DFT results

When ferroelectric orthorhombic (Pca2_1) Hf<sub>0.5</sub>Zr<sub>0.5</sub>O<sub>2</sub>(001) sandwiched between short-circuited Ni(001) electrodes (8 cation planes thick, ordered alloy, fcc Ni strained to fit the film, abrupt single-domain model, polarization counted from cubic fluorite) is calculated with PBEsol on r2SCAN+rVV10 geometries (remark: the same calculation in r2SCAN+rVV10 missed its lab check; includes any change in the interface's bonding), the switching-induced shift of the electron injection barrier (P away from minus toward the electrode) is -0.44 eV.
We ran r2SCAN with HSE06 band edges on a tantalum substitutional on aluminum in indium aluminum phosphide InAlP<sub>2</sub> (P-4m2) (in the growth that favours it most, with chemical potentials relative to the elements of -1.85 eV for Ta and -1.29 eV for Al) (remark: not checked against measurements) and found that its formation energy in the +2 charge state with the Fermi level at the valence band maximum is 1.10 eV, its formation energy in the +1 charge state with the Fermi level at the valence band maximum is 1.69 eV, its formation energy in the 0 charge state with the Fermi level at the valence band maximum is 2.83 eV, its formation energy in the -1 charge state with the Fermi level at the valence band maximum is 5.07 eV and its defect formation enthalpy with the Fermi energy at midgap is 2.83 eV.
When the reaction B-O-H* + TiCl4 → B-O-TiCl3* + HCl (next cycle's ligand exchange; following O-H* + BCl3 → O-BCl2* + HCl and then O-BCl2* + H2O → O-BCl(OH)* + HCl and then O-BCl(OH)* + H2O → O-B(OH)2* + HCl; the grafted B is bonded to one O of the surface) on low-cristobalite SiO<sub>2</sub>(101) carrying 4.9 single (Q³) SiOH groups per 100 Å² (1.63 nm² cell) is calculated with r2SCAN+rVV10, the saddle-point distance R(H···Cl) of the bond formed in the reaction is 1.44 angstrom, the saddle-point distance R(Ti···O) of the bond formed in the reaction is 1.98 angstrom, the saddle-point distance R(O···H) of the bond broken in the reaction is 1.38 angstrom, the saddle-point distance R(Ti···Cl) of the bond broken in the reaction is 2.64 angstrom and the lower bound on the magnitude of the unstable-mode frequency at the transition state is 561 cm-1.
We ran r2SCAN+rVV10//rev-vdW-DF2 on Al(acac)Cl adsorbed on Al-terminated Ni2Al3(10-11) (acac: acetylacetonate) (remark: the same calculation in rev-vdW-DF2 missed its lab check) and found that its ΔE<sub>form</sub>, energy zero set by solid Al and CH<sub>4</sub>, H<sub>2</sub>O, HCl and H<sub>2</sub> gases is 0.51 eV.